* Ta3Fe [Fm-3m, No. 225]: RPBE volume 16.5 Å³/atom
* FeSb2 [Pnnm, No. 58], (010)-oriented surface, 6.4 Å thin film: PBEsol (remark: doubtful) work function 4.68 eV
* HfZrSe2Te2, sheet: PBEsol work function 4.96 eV
* β-Si3N4, Sb_Si, sublattice concentration 1/12: RPBE (remark: doubtful: it includes the strain energy of another functional's geometry) substitution energy 6.89 eV
* NbC [F-43m]: PW91 density of states within about 0.2 eV of the Fermi level 0.505 states/eV per atom, mean Fermi velocity 5.266 10⁵ m/s
* FeAs2 [Pnnm], neutral Fe vacancy, 24-atom cell, Fe-rich: PBEsol formation energy 2.39 eV
* WGeSi, (110)-oriented slab, ca. 12 Å thick, outermost germanium exchanged for carbon: PBE mean distance to the nearest neighbour 2.296 Å, height between the outermost atoms 9.757 Å, distance from a replaced site to the nearest atom of the rest of the film 1.883 Å
* Mg2SnSiN4 [I-4, No. 82], (100)-oriented surface, 9.5 Å thin film: PBE ionization potential 5.33 eV
* Ga5P2As3 [Cm, No. 8], neutral Va_As (site 2 of 3), calculated in a cell of 30 atoms: r²SCAN computed gap between filled and empty levels 0.000 eV
* α-GeTe [R3m, No. 160]: HSE06@PBE computed smallest direct gap 0.702 eV
* CaF2 [Fm-3m], S substituting for F, 1 in 32: PBE+D3 net spin moment of the cell 1 μB, largest spin moment on one atom 0.855 μB
* Ga2AsSb [P3m1, No. 156], (11-20)-oriented surface, 8.5 Å thin film: PBE mean distance to the nearest neighbour 2.522 Å, distance between the film's outermost nuclei 7.191 Å, shortest distance between two atoms 2.452 Å
* InBi, (110)-oriented slab, ca. 10 Å thick, outermost bismuth exchanged for phosphorus: HSE06 ionization potential 4.96 eV
* MgCdZnO3 [Imm2, No. 44], (100)-oriented surface, 5.0 Å thin film: LDA ionization potential 5.77 eV
* Al5PAs3Sb [Cm, No. 8], (010)-oriented surface, 4.1 Å thin film: LDA electron affinity 3.81 eV
* GeSe2 [P-3m1, No. 164], ultrathin sheet, N = 4 layers: LDA (VWN) density of states within about 0.2 eV of the Fermi level 0.315 states/eV per atom
* MoP2 [Cmc2_1, No. 36], (010)-oriented surface, 16.8 Å thin film: WC work function 4.84 eV
* laurite (RuS2), neutral Va_S, Ru-rich case, periodic cell with 24 atoms: PET-OMat-S (machine-learned potential) formation energy 2.42 eV
* AgFeGa4Se8 [C2, No. 5], neutral Fe_i, calculated in a cell of 28 atoms: PBE density of states within about 0.4 eV of the Fermi level 0.297 states/eV per atom, spin polarisation near the Fermi level -64.63 %, net spin moment of the cell 11.99 μB, largest spin moment on one atom 3.133 μB
* CaCdS2O8 [Amm2], (010) surface, 10.4 Å film: revPBE+D3(BJ) electron affinity 3.61 eV
* TiNbCN [R3m, No. 160], (11-20)-oriented surface, 6.1 Å thin film: PBE (remark: doubtful: it includes the strain energy of another functional's geometry) surface energy 2.90 J/m2
* NbWMo2Se8 [P-6m2, No. 187], neutral Va_Se (site 3 of 4), 36-atom cell, chemical potentials of the pure elements: r²SCAN+rVV10 formation energy 3.28 eV
* InB5As6 [Pm]: PBE volume 16.3 Å³/atom
* Zr4Se5S3 [P1, No. 1]: r²SCAN formation energy -1.57 eV/atom